Computed values

When the initial uptake of Si2H6 with no inhibitor on bare Si(100), with buckled dimers (p(2×2)) versus dried amorphous SiO2, with strained, exposed Si and 1.4 free OH per nm² (precursor pressure at the surface 10 Pa) is calculated with transition-state theory on HSE06-D3(BJ)//r2SCAN+rVV10 (no better than guessing on published processes) (remark: r2SCAN+rVV10 missed its lab check on sticking probabilities; first steps on ideal surfaces, not a film's selectivity; one patch of a glass that a learned potential made; the slab has a lower form; this approach missed its lab check on selectivity; uptake on dried SiO2 may be too low), the log10 of the uptake rate on bare Si over that on dried SiO2 (400 °C) is 4.0.